formula & symmetry & theory & net spin moment [Bohr magnetons per atom] \\
\hline
RuNbO5 & P2/c & r2SCAN+rVV10 & 0.0 \\
BaMnNi3ZnGaGeAs & P4/nmm & DFT-r2SCAN & 0.0 \\